- bare C54-TiSi2(001) versus methylated amorphous SiO2 (a model of SiOCH), with 2.8 Si-CH3 and 1.4 OH per nm², initial uptake of tricarbonyl(trimethylenemethane)ruthenium after the inhibitor bis(dimethylamino)dimethylsilane (100 Pa; a layer with a one-molecule gap in each cell wherever it stays, which leaves SiOCH with none), p_precursor = 10 Pa: transition-state theory on optB88-vdW//r2SCAN+rVV10 (no better than guessing on published processes) (remark: r2SCAN+rVV10 missed its lab check on sticking probabilities; first steps on ideal surfaces, not a film's selectivity; one patch of a glass that a learned potential made; the slab has a lower form; the slab may have a lower form; this approach missed its lab check on selectivity; uptake on SiOCH may be too low; uptake on TiSi2(001) may be too high) log₁₀ of the uptake selectivity ratio, TiSi2(001) over SiOCH, at 150 °C 8.2